B out-diffusion at the Ru(10-11) surface, 1.5 B atoms/nm², from its most stable site 2.15 to 4.3 Å deep to that up to 2.15 Å deep
functional: rev-vdW-DF2 + harmonic transition-state theory
remark: not checked against measurements
log₁₀[k(200 °C)/s⁻¹]: -4.3
log₁₀[k(300 °C)/s⁻¹]: -1.3
log₁₀[k(400 °C)/s⁻¹]: 0.9

penetration of atomic sulfur into the silicon-terminated (10-12) surface of TaSi2, 1.0 S atoms/nm², from its most stable site on the surface to that up to 2.15 Å deep
functional: rev-vdW-DF2 + harmonic transition-state theory
remark: not checked against measurements; a lower route may have been missed
log₁₀[k(200 °C)/s⁻¹]: -49.9
log₁₀[k(300 °C)/s⁻¹]: -39.0
log₁₀[k(400 °C)/s⁻¹]: -31.3